{"formula": "hydroxylated α-Al2O3(0001) slab carrying 15.3 bridging OH groups per square nanometer of surface", "case": "Al atom (in AlHO; bonded to O, and to 3 O of the surface) of the adsorbed product of the step (O)2AlCl* + H2O → (O)2Al(OH)* + HCl (earlier: AlCl3 monomer binds at O-H and loses Cl as HCl, then the grafted group loses Cl as HCl to another O-H), at a coverage of 0.73/nm²", "xc": "PBEsol ΔSCF on r²SCAN+rVV10 geometries", "remark": "its lab check passed, but had no case like this; the product may have lower forms", "Al 2p3/2 chemical shift referenced to the substrate's own Al 2p3/2 line [eV]": 0.05}
{"formula": "(0001)-oriented AlN with three-quarters of a monolayer of fluorine atoms, referenced to the topmost aluminum layer", "case": "surface Al atom (bonded to 3 N, and to Cl of the adsorbate; 1.7 Å below the adsorbate-free surface's top heavy atom) beside reacted SiH2Cl2 (split into ClH2Si (on Al and F) and Cl (on Al)), at a coverage of 1.00/nm²", "xc": "PBEsol ΔSCF on r²SCAN+rVV10 geometries", "remark": "its lab check passed, but had no case like this; the slab has an unscreened polarization field; the slab's own field lowers the top's lines by roughly 0.55 eV against the substrate's; other products may be lower", "Al 2p3/2 chemical shift referenced to the substrate's own Al 2p3/2 line [eV]": -0.19}
{"formula": "bare Si(111), with adatoms and rest atoms (2×2)", "case": "Al atom (in CH3AlCl; bonded to C and Cl, and to 2 Si of the surface) of reacted AlMe2Cl (split into CH3AlCl (on Si) and CH3 (on Si)), at a coverage of 0.65/nm²", "xc": "r²SCAN ΔSCF on r²SCAN+rVV10 geometries", "remark": "not checked against measurements; the real surface's full reconstruction is left out; other products may be lower", "Al 2p3/2 CLS (reference: Al bonded to 2 C and Cl in AlMe2Cl gas) [eV]": -2.23, "initial-state contribution to the Al 2p3/2 core-level shift relative to Al bonded to 2 C and Cl in gaseous AlMe2Cl [eV]": 0.65, "ΔEFS for Al 2p3/2 relative to Al bonded to 2 C and Cl in gaseous AlMe2Cl [eV]": -2.88}
{"formula": "α-cristobalite SiO2(101) surface with 4.9 single silanol groups per nm²", "case": "Al atom (bonded to 2 C and Cl, and to O of the surface) of intact adsorbed AlEt2Cl, at a coverage of 0.61/nm²", "xc": "r²SCAN ΔSCF on r²SCAN+rVV10 geometries", "remark": "not checked against measurements", "core-level Al 2p3/2 binding-energy shift (relative to Al bonded to 2 C and Cl in gaseous AlEt2Cl) [eV]": -1.12, "initial-state part of the Al 2p3/2 shift (relative to Al bonded to 2 C and Cl in gaseous AlEt2Cl) [eV]": -0.40, "final-state (screening) part of the Al 2p3/2 shift (relative to Al bonded to 2 C and Cl in gaseous AlEt2Cl) [eV]": -0.72}
{"formula": "bare CoSi2(111), ending in a Si-Co-Si trilayer", "case": "Al atom (in AlCl2; bonded to 2 Cl, and to Co of the surface) of reacted AlMeCl2 (split into AlCl2 (on Co) and CH3 (on Si)), coverage 0.91 per nm²", "xc": "r²SCAN ΔSCF on r²SCAN+rVV10 geometries", "remark": "not checked against measurements; other products may be lower", "core-level Al 2p3/2 binding-energy shift (relative to Al bonded to C and 2 Cl in gaseous AlMeCl2, after adding the adsorbate-free surface's work function) [eV]": -2.71, "initial-state part of the Al 2p3/2 shift (relative to Al bonded to C and 2 Cl in gaseous AlMeCl2, after adding the adsorbate-free surface's work function) [eV]": 0.30, "final-state (screening) part of the Al 2p3/2 shift (relative to Al bonded to C and 2 Cl in gaseous AlMeCl2, after adding the adsorbate-free surface's work function) [eV]": -3.01}
{"formula": "pristine monoclinic ZrO2(-111)", "case": "Al atom (bonded to 2 C and Cl, and to O of the surface) of intact adsorbed AlMe2Cl, at a coverage of 0.75/nm²", "xc": "HSE06 ΔSCF on r²SCAN+rVV10 geometries", "remark": "not checked against measurements", "Al 2p3/2 CLS (reference: Al bonded to 2 C and Cl in AlMe2Cl gas) [eV]": -2.23}
{"formula": "H-terminated Si0.5Ge0.5(100)-(2×1) (one H per dimer atom)", "case": "Al atom (in C4H10AlO; bonded to O and C, and to Si of the surface) of the adsorbed product of the step Si-H* + AlMe2(OiPr) → Si-AlMe(OiPr)* + CH4, at a coverage of 0.82/nm²", "xc": "PBEsol ΔSCF on r²SCAN+rVV10 geometries", "remark": "not checked against measurements; one random arrangement of the alloy; the product may have lower forms", "Al 2p3/2 core-level shift relative to Al bonded to O and 2 C in gas-phase AlMe2(OiPr) [eV]": -1.35}
{"formula": "clean RuAl(110)", "case": "surface Al atom (bonded to 6 Ru and 2 Al, and to Ru of the adsorbate; 0.1 Å below the adsorbate-free surface's top heavy atom; one of 2 alike) beside intact adsorbed RuCp2, at a coverage of 1.00/nm²", "xc": "r²SCAN ΔSCF on r²SCAN+rVV10 geometries", "remark": "its lab check passed, but had no case like this; partly dissociated, with a bond stretched by over 18%; at best metastable, as a reacted form is lower", "Al 2p3/2 chemical shift referenced to the substrate's own Al 2p3/2 line [eV]": 0.09, "initial-state contribution to the Al 2p3/2 core-level shift relative to the substrate peak [eV]": 0.23, "screening component of the substrate-referenced aluminum 2p3/2 binding-energy shift [eV]": -0.14}
{"formula": "hydroxyl-terminated hexagonal La2O3(0001) with a surface OH density of 10.0 nm⁻²", "case": "Al atom (in AlCl2; bonded to 2 Cl, and to 2 O of the surface) of the adsorbed product of the step O-H* + AlCl3 → O-AlCl2* + HCl, at a coverage of 0.83/nm²", "xc": "PBEsol ΔSCF on r²SCAN+rVV10 geometries", "remark": "not checked against measurements; one of several forms of this termination; the surface is metastable, as it has a lower form; the product may have lower forms; a little less sure, as it converged slowly", "ΔEB(Al 2p3/2) relative to Al bound to 3 Cl in AlCl3(g) [eV]": -4.77}
{"formula": "hydroxylated (111) surface of bixbyite-type In2O3 with a bridging OH coverage of 3.4 nm⁻²", "case": "Al atom (in AlCl2; bonded to 2 Cl, and to 2 O of the surface) of the adsorbed product of the step O-H* + AlCl3 → O-AlCl2* + HCl, at a coverage of 0.56/nm²", "xc": "r²SCAN ΔSCF on r²SCAN+rVV10 geometries", "remark": "not checked against measurements; the product may have lower forms", "ΔEB(Al 2p3/2) relative to Al bound to 3 Cl in AlCl3(g) [eV]": -3.89, "ΔBE_initial(Al 2p3/2) vs. Al bonded to 3 Cl in AlCl3(g) [eV]": -2.80, "Al 2p3/2 final-state shift (screening part only) vs. Al bonded to 3 Cl in AlCl3(g) [eV]": -1.09}